Computed values

- Sc3GaN (Pm-3m): DFT-PBEsol ΔEf -1.26 eV/atom
- Pd3Cd3Al2 (Pmm2): PET-OMat-S (machine-learned potential) ΔEf -0.33 eV/atom
- TaNb2WC4 (Pmm2): DFT-PBEsol ΔEf -0.22 eV/atom
- AsPSeTe2 (R3m): PET-OMAD-S+D3(BJ) (machine-learned potential) ΔEf -0.01 eV/atom
- ScAlNb2O8 (C222): DFT-PBEsol ΔEf -3.01 eV/atom
- HfNiGe2 (Pmmn): DFT-PBE ΔEf -0.29 eV/atom
- Ta2W2S5Se3 (Cm): PBE+D3(BJ) ΔEf -0.92 eV/atom
- GeTeO4 (Cmmm): DFT-PBE (remark: doubtful: it includes the strain energy of another functional's geometry) ΔEf -1.08 eV/atom